First-principles data

* WOI3 on W(110): detailed balance with unit sticking on rev-vdW-DF2 (remark: this method missed its lab check on binding energies; some starts fell apart, so it may be short-lived) log10 of the thermal desorption rate constant k_des in s⁻¹ at 200 °C -46.1, log10 of the thermal desorption rate constant k_des in s⁻¹ at 300 °C -34.7, log10 of the thermal desorption rate constant k_des in s⁻¹ at 400 °C -26.7
* gas-phase ion-pair formation e⁻ + GeCl3(dmae) → GeCl2(dmae)⁺ + Cl⁻ + e⁻, dmae: 2-dimethylaminoethoxo: ωB97M-V//ωB97X-D3(BJ) (remark: not checked against measurements) 0 K thermochemical threshold energy 5.84 eV
* a-In-Ga-O (cation ratio In:Ga = 2:1), In atom (neighbours O at 2.15, 2.21, 2.24, 2.34, 2.35 and 2.57 Å; H at 1.81 Å; nearest metal In at 2.89 Å; 1.81 Å from the defect) at interstitial H (charge -1; as H on metal; nearest metals In at 1.8 Å, In at 2.2 Å, In at 2.5 Å, In at 3.0 Å and In at 3.2 Å): r²SCAN (remark: not checked against measurements; a learned potential made the glass; usually not the lowest form at this charge; includes a lasting rearrangement of the glass; without the cell's charged background, about 0.2 eV higher per unit of positive charge; with the core hole its sign may differ) In 1s binding energy shift without final-state effects, relative to the In average in the defect-free film 0.37 eV, initial-state chemical shift of the In 1s XPS binding energy from the same atom's defect-free value 0.16 eV
* monoclinic IGZO (InGaZnO4) in P2/m, #10, pair made of a vacancy on the gallium sublattice and a tungsten substitutional on indium, Ga and Zn ordered in rows, charge +1, spin 1/2, on the In site with 6 O at a mean 2.19 Å, about C1 symmetry, nucleus: W with 7 O at 1.79 to 2.41 Å, part of the defect, 4.52 Å from the atom with the most spin: HSE (remark: transition-metal guests' couplings missed their lab check; not fully relaxed; the PAW potential made test molecules' isotropic parts too large; the isotropic part lacks core polarization; in a test radical the isotropic part was over 25% off the all-electron value) A_iso(¹⁸³W) -0.06 MHz
* gas-phase dissociative ionization e⁻ + SiMe2F2 → SiMeF2⁺ + CH3 + 2 e⁻: r2SCAN-D4//ωB97X-D3(BJ) (remark: not checked against measurements) 0 K thermochemical threshold energy 11.65 eV
* rutile TiO2 with 1 Be_Ti and 2 H_i per 16-f.u. cell, lowest arrangement found, stress-free, space group P1: DD-PBE0 on r2SCAN+rVV10 geometries (remark: not checked against measurements; the rutile cell is partly reconstructed; the rutile cell can't hold a distortion that may lower it) calculated band gap 3.29 eV
* the gas-phase dissociation TaO2 → TaO + O: r2SCAN-D4//ωB97X-D3(BJ) (remark: not checked against measurements) 0 K bond dissociation energy 7.11 eV
* Ag interstitial in a-SiO2, charge +1, Fermi level at mid-gap, mean over cells' lowest sites: PBEsol on r2SCAN geometries (remark: not checked against measurements; a learned potential made the glass) solution energy with respect to elemental bulk Ag 2.02 eV, solution energy relative to a free Ag atom -1.07 eV
* isolated system of one neutral cobalt atom and one neutral tellurium atom, lowest electronic state found, spin-unrestricted: scalar-relativistic MP2 (remark: unlike r2SCAN's) number of unpaired electrons (n_α − n_β) at r = 1.2 Å 1, number of unpaired electrons (n_α − n_β) at r = 1.3 Å 1, number of unpaired electrons (n_α − n_β) at r = 1.4 Å 1, number of unpaired electrons (n_α − n_β) at r = 1.5 Å 1, number of unpaired electrons (n_α − n_β) at r = 1.6 Å 1
* free-standing α-Al2O3 in the corundum structure (R-3c, (01-12) slab, thickness = 8 cation layers), indexed on a 4.8 × 4.8 × 13.0 Å cell, 2×2 cell, bare, doped with 1 Y for Al per 97 Å² cell, dopants in the outermost cation layer: r2SCAN on r2SCAN+rVV10 geometries (remark: the same calculation in r2SCAN+rVV10 missed its lab check) ΔE_seg of Y from the middle of the slab (favorable if < 0) -2.533 eV per Y
* amorphous In-Ga-Zn oxide (In:Ga:Zn = 1:1:2), O atom (bonded to 1 Ga and 3 Zn; 3.19 Å from the defect) at interstitial H (charge -1; as a hydroxyl; nearest metals Zn at 2.4 Å, Zn at 2.5 Å, Zn at 2.6 Å, In at 2.8 Å and Zn at 3.1 Å): r²SCAN (remark: not checked against measurements; a learned potential made the glass; it may ionize in a larger cell; metals trap two of the electrons, and in HSE06 such forms are almost never as stable as charge +1; without the cell's charged background, about 0.2 eV higher per unit of positive charge; with the core hole its sign may differ) O 1s binding energy shift without final-state effects, relative to the O average in the defect-free film 0.59 eV, initial-state chemical shift of the O 1s XPS binding energy from the same atom's defect-free value -0.05 eV
* isolated system of one neutral neon atom and one neutral vanadium atom, lowest electronic state found, positive if the V end is positive: scalar-relativistic r2SCAN dipole at 0.125 Å internuclear separation -0.61 D, dipole at 0.15 Å internuclear separation -0.17 D, dipole at 0.2 Å internuclear separation -3.18 D, dipole at 0.25 Å internuclear separation 3.17 D, dipole at 0.3 Å internuclear separation 3.49 D, dipole at 0.35 Å internuclear separation 3.51 D
* HfZrO4 in P21, W on Zr's site, an ordered alloy: HSE ZPL for capture of a valence-band hole (initial charge state +1) 3.06 eV, lattice relaxation energy for hole capture by the +1 charge state 0.96 eV, average phonon energy ⟨ħω⟩ for hole trapping at a defect of charge +1 77 meV, lower-bound estimate of the Huang–Rhys parameter S for hole trapping in charge state +1 12.5, classical barrier for nonradiative hole capture in charge state +1 1.15 eV, peak photon energy emitted if hole capture by the +1 charge state is radiative 2.10 eV
* clean Si(001)-2×1, reaction SiH2Cl2(g) → SiHCl2* + H* (dissociative adsorption) at neighbouring atoms of two dimers in one row (bare Si and bare Si), 2.36 nm² cell: transition-state theory on RPBE//r2SCAN+rVV10 (remark: r2SCAN+rVV10 missed its lab check on barriers; the path was followed in a higher electronic state) common logarithm of the barrier-crossing frequency per free site, in s⁻¹, from the gas at 1 Torr and 400 °C -2.3, common logarithm of the barrier-crossing frequency per free site, in s⁻¹, from the gas at 1 Torr and 600 °C -1.4, common logarithm of the barrier-crossing frequency per free site, in s⁻¹, from the gas at 1 Torr and 800 °C -0.8, common logarithm of the barrier-crossing frequency per free site, in s⁻¹, from the gas at 1 Torr and 1000 °C -0.4
* hexagonal tantalum mononitride (TaN) in P-6m2, #187, WC-type structure, in biaxial tension in (11-20), equal strains in the plane, free along its normal: r²SCAN strain energy E_s at biaxial strain ε = 0.8% 3.4 meV/atom, strain energy E_s at biaxial strain ε = 2% 21.1 meV/atom, strain energy E_s at biaxial strain ε = 4% 81.7 meV/atom, strain energy E_s at biaxial strain ε = 6% 175.6 meV/atom, strain energy E_s at biaxial strain ε = 8% 296.1 meV/atom, strain energy E_s at biaxial strain ε = 10% 435.9 meV/atom
* wurtzite AlN in P63mc, P on Al's site, neutral, averaged over directions: r2SCAN + T-matrix and Boltzmann transport (remark: this method missed its lab check) defect concentration for a 10% reduction in lattice thermal conductivity at 300 K 3.5e+18 cm^-3, defect concentration for a 50% reduction in lattice thermal conductivity at 300 K 5.9e+19 cm^-3